| formula | case | method | remark | result |
|---|---|---|---|---|
| Rh + Ta system (two neutral atoms in free space) | lowest state found, classical two-body scattering using the repulsive portion of V(R), COM collision energy | scalar-relativistic CCSD(T) | not checked against measurements; less sure, as one determinant describes the pair poorly | diffusion cross section at 100 eV 4.69 Å²; diffusion cross section at 300 eV 3.21 Å²; diffusion cross section at 1000 eV 1.93 Å²; diffusion cross section at 3000 eV 1.09 Å² |
| Zn + Sb system (two neutral atoms in free space) | lowest state found, classical two-body scattering using the repulsive portion of V(R), COM collision energy | scalar-relativistic CCSD(T) | not checked against measurements | diffusion cross section at 100 eV 4.43 Å²; diffusion cross section at 300 eV 2.86 Å² |
| C + Ge system (two neutral atoms in free space) | lowest state found, classical two-body scattering using the repulsive portion of V(R), COM collision energy | scalar-relativistic CCSD(T) | not checked against measurements | diffusion cross section at 100 eV 2.15 Å²; diffusion cross section at 300 eV 1.18 Å²; diffusion cross section at 1000 eV 0.559 Å²; diffusion cross section at 3000 eV 0.234 Å² |
| B + Br system (two neutral atoms in free space) | lowest state found, classical two-body scattering using the repulsive portion of V(R), COM collision energy | scalar-relativistic Hartree-Fock | not checked against measurements | diffusion cross section at 100 eV 2.41 Å²; diffusion cross section at 300 eV 1.26 Å²; diffusion cross section at 1000 eV 0.553 Å²; diffusion cross section at 3000 eV 0.221 Å² |
| C + Tl system (two neutral atoms in free space) | lowest state found, classical two-body scattering using the repulsive portion of V(R), COM collision energy | scalar-relativistic PBE0 | not checked against measurements | diffusion cross section at 100 eV 2.93 Å²; diffusion cross section at 300 eV 1.73 Å²; diffusion cross section at 1000 eV 0.870 Å²; diffusion cross section at 3000 eV 0.403 Å² |
| an isolated pair of neutral Te and Pb atoms | lowest electronic state found, classical scattering by the repulsive part of the potential, by centre-of-mass energy | scalar-relativistic LDA | not checked against measurements | diffusion cross section at 100 eV 5.99 Å²; diffusion cross section at 300 eV 3.98 Å²; diffusion cross section at 1000 eV 2.34 Å²; diffusion cross section at 3000 eV 1.30 Å² |
| an isolated pair of neutral Zr and Tl atoms | lowest electronic state found, classical scattering by the repulsive part of the potential, by centre-of-mass energy | scalar-relativistic CCSD(T) | not checked against measurements; less sure, as one determinant describes the pair poorly | diffusion cross section at 100 eV 5.66 Å² |
| an isolated pair of neutral C and La atoms | lowest electronic state found, classical scattering by the repulsive part of the potential, by centre-of-mass energy | scalar-relativistic CCSD(T) | not checked against measurements; less sure, as one determinant describes the pair poorly | diffusion cross section at 100 eV 2.94 Å²; diffusion cross section at 300 eV 1.70 Å²; diffusion cross section at 1000 eV 0.803 Å²; diffusion cross section at 3000 eV 0.353 Å² |